First-principles data

Within r²SCAN, an O atom (bonded to 3 Ga at 1.89 to 1.92 Å) (the higher in coupling of 2 such) in amorphous Ga₂O₃ (a-Ga₂O₃) (defect-free, melt-quenched sample 8) (remark: such values missed their lab check; a learned potential made the glass) is found to have a NQCC C_Q for ¹⁷O of 6.12 MHz and a quadrupolar asymmetry parameter η_Q of 0.10.
(V_O + F) near the interface of amorphous SiO₂ with overlying monoclinic HfO₂(001) (0.7 Å from interface 1 in m-HfO₂) was studied in HISS (remark: one site in one model; its rebonding leaves an atom further out short of a bond; not checked against measurements), where its binding energy E_b referenced to an isolated F atom, positive for a bound state, with the defect charge unchanged at 0 equals 6.38 eV and its binding energy (positive if bound) relative to a free F atom (Fermi level at the CBM of monoclinic HfO2) equals 7.50 eV.
Within transition-state theory on HSE06-D3(BJ)//r2SCAN+rVV10, the etch step (*N)Si(OH)3 + H2O(g) → *NH + Si(OH)4(g) (H2O breaking the last Si-N back bond, with a neighbouring group of the surface as the proton's relay; once the site has reacted with 2 H2O) on β-Si₃N₄(0001) slab capped with 6.0 NH₂/nm² and 6.0 NH/nm² (lateral cell size: 1.50 nm²) (remark: r2SCAN+rVV10 missed its lab check on barriers; a lower path may exist) is found to have a log10 of the reaction rate per free site in s⁻¹ from the gas phase at 1 Torr and 25 °C of -16.0, a log10 of the reaction rate per free site in s⁻¹ from the gas phase at 1 Torr and 250 °C of -7.0, a log10 of the reaction rate per free site in s⁻¹ from the gas phase at 1 Torr and 600 °C of -2.1, a common logarithm of the rate coefficient in s⁻¹ for crossing the barrier from the adsorbed state at 25 °C of -14.1, a common logarithm of the rate coefficient in s⁻¹ for crossing the barrier from the adsorbed state at 250 °C of -1.4 and a common logarithm of the rate coefficient in s⁻¹ for crossing the barrier from the adsorbed state at 600 °C of 5.5.
Os on Ti's site in tetragonal SrTiO3 (I4/mcm) (net spin 1 μB at charge -1 and 0 μB at charge -2) was studied in HSE (remark: depends on the cell's size; may include a distortion of the host itself; such energies were too low in their lab check), where its vertical excitation energy from the defect level to the CBM, initial charge state -2 equals 0.87 eV and its vertical PL energy, valence band hole captured by the defect at q = -2 equals 2.49 eV.
Within r2SCAN on HSE06 geometries, sulfur on the nitrogen site paired with a vacancy on the nitrogen sublattice (S_N–V_N) in gallium mononitride (GaN) (charge +1, spin 1/2, about C1 symmetry, nucleus: Ga with 4 N at 1.94 to 1.95 Å, 3.16 Å from the atom with the most spin) (remark: the isotropic part lacks core polarization; in a test radical the isotropic part was over 25% off the all-electron value) is found to have a ⁶⁹Ga isotropic hyperfine coupling of 59.6 MHz and an axial hyperfine coupling constant b of ⁶⁹Ga (with A∥ = a + 2b) of 4.26 MHz.
the aqueous cleavage of the Si-O bond of Si(OSiH3)3-OSiH3 (a cluster model of SiO2) by H2F3⁻ (3 further explicit waters, etchant at 1 mol/L, associative path) was studied in ωB97M-V/SMD//B3LYP-D4 (remark: this method missed its lab check; the change with temperature is unreliable), where its effective activation Gibbs energy at 80 °C (maximum rise above the lowest preceding minimum, reactants included) equals 63.5 kJ mol⁻¹ and its decadic logarithm of the Eyring–Polanyi rate per bond in s⁻¹ at 80 °C with etchant at 1 mol dm⁻³ equals 3.5.
interstitially incorporated H close to where an amorphous SiO₂ film meets a single layer of MoS₂ (0.4 Å into the monolayer MoS2 from interface 1, bonded to 1 O at charge +1, bonded to 1 S at charge -1, Fermi level at the VBM of monolayer MoS2, against H2 molecules) was studied in r2SCAN+rVV10 (remark: one site in one model; includes a wider rearrangement of the stack; its depth differs with its charge; not checked against measurements), where its ΔE_f, charge state +1 equals 0.02 eV.
the reaction HF + Ge(GeH₃)₃(OGeH₃) → GeF(GeH₃)₃ + GeH₃(OH) in aqueous solution (1 mol dm⁻³ in pure water, undissociated forms, no explicit solvent) was studied in LC-ωPBE-D3(BJ)/SMD//B3LYP-D4 (remark: checked against only a few measurements; the continuum hydrates HF too weakly), where its Δ_rG(25 °C) equals -33.9 kJ mol⁻¹.